Calculated properties

According to r²SCAN, ordered NiGe0.5Si0.5 (Pmmn, No. 59) has a formation energy of -0.26 eV per atom.
At the r²SCAN+rVV10 level, Ga3Zn2Co3 (C2/m, No. 12) shows a formation energy of -0.06 eV per atom.
At the r²SCAN level, Sn6CeLa (Fm-3m, No. 225) shows a formation energy of -0.54 eV per atom.
According to HSE, InKP2 (P2_12_12_1, No. 19) has a formation energy of -0.42 eV per atom.
According to r²SCAN, InAu3AgPd5 (P4/mmm, No. 123) has a formation energy of -0.26 eV per atom.
At the r²SCAN level, Hf26N35 (C2/m) shows a formation energy of -1.82 eV per atom.
At the r²SCAN level, Pt2YLa2 (R-3, No. 148) shows a formation energy of -1.09 eV per atom.
At the r²SCAN level, Au9AgCu12Pd2 (P4mm, No. 99) shows a formation energy of -0.06 eV per atom.
According to r²SCAN+rVV10, Sn2Pb3Nb3Ti6K (C2/m, No. 12) has a formation energy of -0.26 eV per atom.
According to r²SCAN, ZrAsP (Pnma, No. 62) has a formation energy of -1.02 eV per atom.
According to r²SCAN, Th5Ge3 (P6_3/mcm, No. 193) has a formation energy of -0.65 eV per atom.
At the HSE level, Re2W4LuSr2Na3O24 (I-4, No. 82) shows a formation energy of -2.31 eV per atom.
According to r²SCAN, RbZn3GaS5 (C2) has a formation energy of -1.09 eV per atom.
At the r²SCAN level, Tl2Hf2O5 (P-1) shows a formation energy of -2.69 eV per atom.
According to r²SCAN+rVV10, RhPdTe3 (P6_3mc, No. 186) has a formation energy of -0.37 eV per atom.
According to r²SCAN+rVV10, CsY2Zr2NbN6 (P-3m1) has a formation energy of -1.64 eV per atom.